Computed values

According to rev-vdW-DF2, the reaction Ir(EtCp)(cod)* → Ir(EtCp)* + cod* on Ir(111) precovered with 7.4 O per nm² (1.61 nm² cell, cod: 1,5-cyclooctadiene) (remark: DFT didn't follow the whole path) has a Ir-C distance in the transition state (breaking bond) of 2.12 Å, a magnitude of the transition state's imaginary frequency (rigid slab) of 132 cm-1, a net Bader charge on the adsorbate in the transition state of 0.66 e and a zero-point correction to the forward barrier of -0.09 eV.